DFT results

fluorinated α-Al2O3(0001), with 15.3 bridging F per nm², after replacing 1.5 O per nm² by 2 F each, reaction O(surface) + 2 HF(g) → 2 F(surface) + H2O(g), surface unit cell of 1.37 nm² by HSE06//r2SCAN+rVV10 (remark: not checked against measurements; a rebuilt layer, which a real surface needn't reach) => cumulative average reaction energy up to this coverage, starting from zero -0.07 eV, mean energy of reaction for raising the coverage from 0.7 per nm² to this value -0.11 eV
Br-substituted anatase TiO2(101), with 1.7 O/nm² of the initially bare surface replaced by 2 Br per O, reaction O(surface) + 2 HBr(g) → 2 Br(surface) + H2O(g), surface unit cell of 1.16 nm² by RPBE//r2SCAN+rVV10 (remark: not checked against measurements) => cumulative average reaction energy up to this coverage, starting from zero -0.33 eV, mean energy of reaction for raising the coverage from 0.9 per nm² to this value -0.32 eV
hydroxylated wurtzite ZnO(0001) with 5.6 bridging OH per nm², after adsorbing 5.5 HCl per nm², reaction HCl(g) → HCl(surface, split or whole), surface unit cell of 1.08 nm² by RPA@PBEsol//r2SCAN+rVV10 (remark: not checked against measurements; a rebuilt layer, which a real surface needn't reach; the polar slab has an unscreened field) => cumulative average reaction energy up to this coverage, starting from zero -1.81 eV
(0001) surface of β-Si3N4 bearing 6.0 NH2 and 6.0 NH per nm², after 0.7 NH2 per nm² were replaced by Cl, reaction NH2(surface) + HCl(g) → Cl(surface) + NH3(g), surface unit cell of 1.50 nm² by HSE06//r2SCAN+rVV10 (remark: not checked against measurements) => cumulative average reaction energy up to this coverage, starting from zero -0.43 eV
hydroxylated α-quartz SiO2(0001) with 9.7 geminal silanols per nm², after adsorption of 2.8 HF per nm², reaction HF(g) → HF(surface, split or whole), surface unit cell of 1.44 nm² by r2SCAN+rVV10 (remark: not checked against measurements) => cumulative average reaction energy up to this coverage, starting from zero -0.78 eV, mean energy of reaction for raising the coverage from 1.4 per nm² to this value -0.82 eV
(-111) surface of monoclinic ZrO2, bare at first, then loaded with 5.3 HBr per nm², reaction HBr(g) → HBr(surface, split or whole), surface unit cell of 1.33 nm² by HSE06//r2SCAN+rVV10 (remark: not checked against measurements; a rebuilt layer, which a real surface needn't reach) => cumulative average reaction energy up to this coverage, starting from zero -1.39 eV, mean energy of reaction for raising the coverage from 3.0 per nm² to this value -1.01 eV
hydroxylated monoclinic HfO2(001), with 7.6 bridging OH per nm², after replacing 5.7 OH per nm² by Br, reaction OH(surface) + 1/2 Br2(g) → Br(surface) + 1/2 O2(g) + 1/2 H2(g), 1.05 nm² cell by HSE06//r2SCAN+rVV10 (remark: not checked against measurements) => cumulative average reaction energy up to this coverage, starting from zero 2.18 eV
Cl adsorbed on clean W(110), coverage 14.2 nm⁻², reaction HCl(g) → Cl(surface) + 1/2 H2(g), surface unit cell of 0.85 nm² by r2SCAN+rVV10 (remark: this method missed its lab check; a rebuilt layer, which a real surface needn't reach) => cumulative average reaction energy up to this coverage, starting from zero -1.21 eV
initially bare Si(100), with buckled dimers (p(2×2)), after adsorbing 8.5 Br per nm², reaction HBr(g) → Br(surface) + 1/2 H2(g), 1.18 nm² cell by RPBE//r2SCAN+rVV10 (remark: r2SCAN+rVV10 missed its lab check on metals; a rebuilt layer, which a real surface needn't reach) => cumulative average reaction energy up to this coverage, starting from zero -0.99 eV
F adsorbed on clean TiN(100), coverage 2.8 nm⁻², reaction F(g) → F(surface), surface unit cell of 0.71 nm² by RPBE//r2SCAN+rVV10 (remark: not checked against measurements) => cumulative average reaction energy up to this coverage, starting from zero -5.06 eV
I adsorbed on clean Cu(111), coverage 9.1 nm⁻², reaction HI(g) → I(surface) + 1/2 H2(g), surface unit cell of 0.66 nm² by r2SCAN+rVV10 (remark: this method missed its lab check; a rebuilt layer, which a real surface needn't reach) => cumulative average reaction energy up to this coverage, starting from zero -1.29 eV
initially bare Si0.5Ge0.5(100), with buckled dimers (p(2×2)), after adsorbing 4.9 F per nm², reaction 1/2 F2(g) → F(surface), surface unit cell of 1.23 nm² by HSE06//r2SCAN+rVV10 (remark: r2SCAN+rVV10 missed its lab check on metals; a rebuilt layer, which a real surface needn't reach; one random arrangement of the alloy) => cumulative average reaction energy up to this coverage, starting from zero -4.37 eV, mean energy of reaction for raising the coverage from 3.3 per nm² to this value -3.97 eV
rearranged form of bare C54-TiSi2(001), after adsorbing 7.7 Cl per nm², reaction HCl(g) → Cl(surface) + 1/2 H2(g), surface unit cell of 1.57 nm² by r2SCAN+rVV10 (remark: not checked against measurements; a rebuilt layer, which a real surface needn't reach) => cumulative average reaction energy up to this coverage, starting from zero -1.49 eV
F-terminated bixbyite In2O3(111) (fluorinated, 3.4 bridging F nm⁻²) with an additional 3.4 HF nm⁻² adsorbed, reaction HF(g) → HF(surface, split or whole), surface unit cell of 1.78 nm² by r2SCAN+rVV10 (remark: not checked against measurements; a rebuilt layer, which a real surface needn't reach) => cumulative average reaction energy up to this coverage, starting from zero -1.41 eV, mean energy of reaction for raising the coverage from 2.3 per nm² to this value -1.39 eV
F adsorbed on clean GaN(10-10), coverage 6.1 nm⁻², reaction F(g) → F(surface), surface unit cell of 0.99 nm² by RPBE//r2SCAN+rVV10 (remark: not checked against measurements; a rebuilt layer, which a real surface needn't reach) => cumulative average reaction energy up to this coverage, starting from zero -3.89 eV
initially bare Al(100), after adsorbing 3.1 Cl per nm², reaction Cl(g) → Cl(surface), 1.27 nm² cell by rev-vdW-DF2//r2SCAN+rVV10 (remark: r2SCAN+rVV10 missed its lab check; a rebuilt layer, which a real surface needn't reach) => cumulative average reaction energy up to this coverage, starting from zero -3.63 eV
initially clean Ge(100)-p(2×2) with buckled dimers after adsorption of 7.8 F atoms per nm², reaction HF(g) → F(surface) + 1/2 H2(g), surface unit cell of 1.28 nm² by rev-vdW-DF2//r2SCAN+rVV10 (remark: r2SCAN+rVV10 missed its lab check on metals; a rebuilt layer, which a real surface needn't reach) => cumulative average reaction energy up to this coverage, starting from zero -0.71 eV
rearranged bare (010)-oriented beta-Ga2O3 surface that has adsorbed 2.9 × 10¹⁴ HF molecules/cm², reaction HF(g) → HF(surface, split or whole), surface unit cell of 1.37 nm² by RPBE//r2SCAN+rVV10 (remark: not checked against measurements; a rebuilt layer, which a real surface needn't reach) => cumulative average reaction energy up to this coverage, starting from zero -1.46 eV, mean energy of reaction for raising the coverage from 0.7 per nm² to this value -1.42 eV
H adsorbed on clean Ni(111), coverage 9.6 nm⁻², reaction 1/2 H2(g) → H(surface), surface unit cell of 0.62 nm² by rev-vdW-DF2//r2SCAN+rVV10 (remark: r2SCAN+rVV10 missed its lab check; its electronic state is in doubt) => cumulative average reaction energy up to this coverage, starting from zero -0.56 eV, mean energy of reaction for raising the coverage from 6.4 per nm² to this value -0.60 eV
initially bare NiSi(010) surface (Pnma, shortest axis b) at an adsorbed F coverage of 0.9 nm⁻², reaction 1/2 F2(g) → F(surface), surface unit cell of 1.13 nm² by RPBE//r2SCAN+rVV10 (remark: not checked against measurements; a rebuilt layer, which a real surface needn't reach; the starting surface has a lower form) => cumulative average reaction energy up to this coverage, starting from zero -4.16 eV
Cl-adsorbed monolayer MoS2 at a coverage of 2.9 Cl nm⁻², reaction HCl(g) → Cl(surface) + 1/2 H2(g), surface unit cell of 1.40 nm² by HSE06//r2SCAN+rVV10 (remark: not checked against measurements; a rebuilt layer, which a real surface needn't reach; this coverage is unstable against its neighbours, or a lower structure was missed) => cumulative average reaction energy up to this coverage, starting from zero 1.78 eV
F/diamond(100), coverage 4.0 F nm⁻², adsorbed on the clean 2×1 reconstruction with symmetric dimers, reaction HF(g) → F(surface) + 1/2 H2(g), surface unit cell of 1.01 nm² by r2SCAN+rVV10 (remark: this method missed its lab check on metals; r2SCAN+rVV10's magnetism here may be an artefact) => cumulative average reaction energy up to this coverage, starting from zero -1.16 eV
H adsorbed on clean Mo(110), coverage 21.5 nm⁻², reaction H(g) → H(surface), surface unit cell of 0.84 nm² by r2SCAN+rVV10 (remark: this method missed its lab check) => cumulative average reaction energy up to this coverage, starting from zero -2.88 eV
I adsorbed on clean Pt(111), coverage 3.7 nm⁻², reaction I(g) → I(surface), surface unit cell of 0.80 nm² by rev-vdW-DF2//r2SCAN+rVV10 (remark: r2SCAN+rVV10 missed its lab check; r2SCAN+rVV10's magnetism here may be an artefact) => cumulative average reaction energy up to this coverage, starting from zero -2.82 eV
S adsorbed on clean RuAl(110), coverage 12.0 nm⁻², reaction S(g) → S(surface), surface unit cell of 1.00 nm² by RPBE//r2SCAN+rVV10 (remark: r2SCAN+rVV10 missed its lab check; a rebuilt layer, which a real surface needn't reach; r2SCAN+rVV10's magnetism here may be an artefact) => cumulative average reaction energy up to this coverage, starting from zero -4.02 eV
initially bare a-InGaZnO4 after replacement of 1.7 O/nm² with F (2 F per O replaced), reaction O(surface) + F2(g) → 2 F(surface) + 1/2 O2(g), surface unit cell of 1.16 nm² by RPBE//r2SCAN+rVV10 (remark: not checked against measurements; one patch of a glass that a learned potential made) => cumulative average reaction energy up to this coverage, starting from zero -4.45 eV
F adsorbed on clean InP(110), coverage 5.4 nm⁻², reaction F(g) → F(surface), surface unit cell of 1.47 nm² by HSE06//r2SCAN+rVV10 (remark: r2SCAN+rVV10 missed its lab check on metals; a rebuilt layer, which a real surface needn't reach) => cumulative average reaction energy up to this coverage, starting from zero -4.14 eV